Calculated properties

r2SCAN meta-GGA gives VWMo$_{3}$ in #63 an ε$_{2}$^inter(3 eV) of 20 and an ε$_{2}$^inter(5 eV) of 19.